When Ge1 In2 S1 (space group I-42d, tetragonal) (at T = 300 K) is calculated with r2SCAN+rVV10, the phonon frequency at which cumulative κ_lat reaches 50% of the total is 36 cm-1 and the phonon frequency at which cumulative κ_lat reaches 90% of the total is 85 cm-1.
When Ba4Mg(CN2)4F2 (space group P21/c) (at 300 K) is calculated with DFT (r2SCAN), the phonon frequency at which cumulative κ_lat reaches 50% of the total is 39 cm-1 and the phonon frequency at which cumulative κ_lat reaches 90% of the total is 115 cm-1.
We ran DFT (r2SCAN) on Fe1 Mo1 Si1 (space group F-43m, cubic) (at T = 600 K) and found that its phonon frequency at which cumulative κ_lat reaches 50% of the total is 128 cm-1 and its phonon frequency at which cumulative κ_lat reaches 90% of the total is 264 cm-1.
We ran DFT (r2SCAN) on Ni (space group Fm-3m, cubic) (at T = 300 K) and found that its phonon frequency at which cumulative κ_lat reaches 50% of the total is 173 cm-1 and its phonon frequency at which cumulative κ_lat reaches 90% of the total is 234 cm-1.
When Au2 Ba1 Si1 Te4 (space group I222, orthorhombic) (at T = 300 K) is calculated with r2SCAN+rVV10, the phonon frequency at which cumulative κ_lat reaches 50% of the total is 24 cm-1 and the phonon frequency at which cumulative κ_lat reaches 90% of the total is 70 cm-1.
When NiPO4 (space group Pnma) (at 600 K) is calculated with r2SCAN+U, the phonon frequency at which cumulative κ_lat reaches 50% of the total is 71 cm-1 and the phonon frequency at which cumulative κ_lat reaches 90% of the total is 188 cm-1.
When Li1 O4 Rb2 V1 (space group Cmc21, orthorhombic) (at T = 300 K) is calculated with DFT (r2SCAN), the phonon frequency at which cumulative κ_lat reaches 50% of the total is 43 cm-1 and the phonon frequency at which cumulative κ_lat reaches 90% of the total is 179 cm-1.
We ran DFT (r2SCAN) on Eu1 Li1 P1 S4 (space group I41/acd, tetragonal) (at T = 300 K) and found that its phonon frequency at which cumulative κ_lat reaches 50% of the total is 24 cm-1 and its phonon frequency at which cumulative κ_lat reaches 90% of the total is 63 cm-1.
When In2 Se4 Te1 (space group I4/m, tetragonal) (at T = 300 K) is calculated with r2SCAN+rVV10, the phonon frequency at which cumulative κ_lat reaches 50% of the total is 32 cm-1 and the phonon frequency at which cumulative κ_lat reaches 90% of the total is 78 cm-1.
We ran r2SCAN+rVV10 on Cu1 I2 O2 Sr2 (space group I4/mmm, tetragonal) (at T = 300 K) and found that its phonon frequency at which cumulative κ_lat reaches 50% of the total is 46 cm-1 and its phonon frequency at which cumulative κ_lat reaches 90% of the total is 183 cm-1.
When Pr2Sn2O7 pyrochlore (at T = 600 K) is calculated with DFT (r2SCAN), the phonon frequency at which cumulative κ_lat reaches 50% of the total is 52 cm-1 and the phonon frequency at which cumulative κ_lat reaches 90% of the total is 186 cm-1.
When Hf1 P2 S6 (space group R3, rhombohedral) (at T = 600 K) is calculated with r2SCAN+rVV10, the phonon frequency at which cumulative κ_lat reaches 50% of the total is 39 cm-1 and the phonon frequency at which cumulative κ_lat reaches 90% of the total is 75 cm-1.
We ran r2SCAN+U on B1 Cr1 O4 Pb1 (space group Pnma, orthorhombic) (at T = 600 K) and found that its phonon frequency at which cumulative κ_lat reaches 50% of the total is 42 cm-1 and its phonon frequency at which cumulative κ_lat reaches 90% of the total is 253 cm-1.
When Ag1 In1 Mg1 Se3 (space group Cm, monoclinic) (at T = 300 K) is calculated with r2SCAN+rVV10, the phonon frequency at which cumulative κ_lat reaches 50% of the total is 31 cm-1 and the phonon frequency at which cumulative κ_lat reaches 90% of the total is 89 cm-1.
We ran DFT (r2SCAN) on In4 O12 Sn3 (space group P1, triclinic) (at T = 600 K) and found that its phonon frequency at which cumulative κ_lat reaches 50% of the total is 47 cm-1 and its phonon frequency at which cumulative κ_lat reaches 90% of the total is 181 cm-1.
When MgGa2SnAs4 (space group I-42m) (at 300 K) is calculated with r2SCAN+rVV10, the phonon frequency at which cumulative κ_lat reaches 50% of the total is 42 cm-1 and the phonon frequency at which cumulative κ_lat reaches 90% of the total is 104 cm-1.
We ran DFT (r2SCAN) on Na2Mg(SeO4)2·2H2O (space group P-1, triclinic) (at T = 300 K) and found that its phonon frequency at which cumulative κ_lat reaches 50% of the total is 58 cm-1 and its phonon frequency at which cumulative κ_lat reaches 90% of the total is 186 cm-1.
When Cr1 S6 V2 (space group P2/c, monoclinic) (at T = 600 K) is calculated with r2SCAN+rVV10, the phonon frequency at which cumulative κ_lat reaches 50% of the total is 44 cm-1 and the phonon frequency at which cumulative κ_lat reaches 90% of the total is 100 cm-1.
When B6As (space group R-3m) (at 300 K) is calculated with DFT (r2SCAN), the phonon frequency at which cumulative κ_lat reaches 50% of the total is 115 cm-1 and the phonon frequency at which cumulative κ_lat reaches 90% of the total is 266 cm-1.
We ran r2SCAN+U on CoMnV4O12 (space group P1) (at 300 K) and found that its phonon frequency at which cumulative κ_lat reaches 50% of the total is 65 cm-1 and its phonon frequency at which cumulative κ_lat reaches 90% of the total is 570 cm-1.
When Li2 Na1 Sb1 (space group Fm-3m, cubic) (at T = 300 K) is calculated with DFT (r2SCAN), the phonon frequency at which cumulative κ_lat reaches 50% of the total is 71 cm-1 and the phonon frequency at which cumulative κ_lat reaches 90% of the total is 109 cm-1.
We ran DFT (r2SCAN) on Al8 As7 Sb1 (space group F-43m, cubic) (at T = 300 K) and found that its phonon frequency at which cumulative κ_lat reaches 50% of the total is 61 cm-1 and its phonon frequency at which cumulative κ_lat reaches 90% of the total is 115 cm-1.
We ran DFT (r2SCAN) on Mo1 N3 Y1 (space group P21/m, monoclinic) (at T = 600 K) and found that its phonon frequency at which cumulative κ_lat reaches 50% of the total is 71 cm-1 and its phonon frequency at which cumulative κ_lat reaches 90% of the total is 182 cm-1.
We ran DFT (r2SCAN) on F3 Y1 (space group Cmcm, orthorhombic) (at T = 600 K) and found that its phonon frequency at which cumulative κ_lat reaches 50% of the total is 95 cm-1 and its phonon frequency at which cumulative κ_lat reaches 90% of the total is 232 cm-1.